Simulation summary

## YScAu6 [C2/m]
r2SCAN results
Fermi-level DOS including spin-orbit effects: 0.42 per eV per atom

## MgPt6Al5 intermetallic [C2/m, monoclinic]
r2SCAN results
shortest Pt–Al bond length: 2.60 Å
shortest Mg–Pt bond length: 2.77 Å

## ZrCu4 intermetallic [I4/m, tetragonal]
r2SCAN results
average atomic basin volume of zirconium from Bader analysis: 13.3 Å3
average atomic basin volume of copper from Bader analysis: 13.7 Å3

## barium palladium rhodium oxide (BaPd3Rh4O12) [Im-3, cubic]
r2SCAN results
d ln M/d ln V: 1.19
bulk modulus: 225 GPa

## Cs2B2S7 [C2/c]
r2SCAN+rVV10 results
volume: 26 Å³/atom

## gadolinium aluminium borate [R32, rhombohedral]
r2SCAN results
total magnetic moment per atom: 0.3 μB per atom

## Ni8Pt6Al intermetallic [P-1, triclinic]
r2SCAN results
magnetization: 0.47 T
spin polarisation at the Fermi level: -61 %

## VPd2Pt3 intermetallic [P21/m, monoclinic]
r2SCAN results
46 component of the elastic stiffness tensor in Voigt notation: 5.4 GPa

## RhPtZnAl [F-43m]
r2SCAN results
real relative permittivity (n² − k²) at 633 nm: -1.9
imaginary relative permittivity (2nk) at 633 nm: 15

## K3Se2S [P-62m, hexagonal]
r2SCAN+rVV10 results
distance to the convex hull: 0.0 meV/atom
E_coh: 2.99 eV atom⁻¹
density: 2.63 g/cm^3

## CaAl intermetallic [Pmmn, orthorhombic]
r2SCAN results
interband ε2 at 0.5 eV: 46
interband ε2 at 0.75 eV: 43
interband ε2 at 1 eV: 36
interband ε2 at 1.25 eV: 32
interband ε2 at 1.5 eV: 28
interband ε2 at 2 eV: 18

## rubidium yttrium indium sulfide (RbY2InS4) [P-6m2, hexagonal]
r2SCAN+rVV10 results
VB1–VB2 splitting: 0.87 eV

## calcium copper silver germanide (CaCuAgGe2) [I-4m2, tetragonal]
r2SCAN results
density of states at the Fermi energy: 0.29 per eV per atom

## thallium lead plutonium oxide (Tl4PbPu3O12) [Im-3m, cubic]
r2SCAN results
electron DOS mass mde: 11 m₀
conduction-band effective DOS at 300 K: 8.7e+20 cm^-3
separation between the lowest conduction band and the next one of the same spin: 0.00 eV
separation between Ec↑ and Ec↓: 1.10 eV
hole effective mass: 1.6 m₀
valence band DOS mass: 1.4 m₀

## Fe3Ir intermetallic [P4/mmm, tetragonal]
r2SCAN results
μ_Ir: 0.81 μ_B

## DyCo(CN)6·4H2O [Cmcm]
r2SCAN+rVV10 results
44 component of the elastic stiffness tensor in Voigt notation: 25.3 GPa
55 component of the elastic stiffness tensor in Voigt notation: 16.1 GPa
66 component of the elastic stiffness tensor in Voigt notation: 11.5 GPa

## Sc2Ir5GeB2 [P4/mbm, tetragonal]
r2SCAN results
average Sc Bader charge: 1.69 e
average Ir Bader charge: -0.78 e
average Ge Bader charge: 0.45 e
average B Bader charge: 0.03 e

## Ca2ScPt4Ga3 intermetallic [P-4m2, tetragonal]
r2SCAN results
interband ε2 at 3 eV: 7.9
interband ε2 at 5 eV: 6.8

## La3(SeO3)4F [P63mc, hexagonal]
r2SCAN results
VB1–VB2 splitting: 0.00 eV

## Rb2WSCl5 [I4mm]
r2SCAN+U+rVV10 results
electron effective mass: 3.20 m₀

## Y4NiSe2S [P2/m, monoclinic]
r2SCAN results
absolute value of the nuclear quadrupole coupling constant of sulfur: 1.69 MHz
frequency of the uppermost S NQR line: 0.929 MHz

## RhAsO4 [I41md, tetragonal]
r2SCAN results
electron effective mass: 0.64 m₀

## terbium dodecaboride [Fm-3m, cubic]
r2SCAN results
bulk modulus B0: 225 GPa

## Mn4SnH2Si4B2O18 [P-1, triclinic]
r2SCAN+U results
bandgap pressure coefficient αP: -8.5 meV/GPa
theoretical volume deformation potential of the band gap aV: 0.99 eV
theoretical change in the smallest direct energy gap per unit volumetric strain: 0.23 eV
d ln M/d ln V: 0.05
bulk modulus: 116 GPa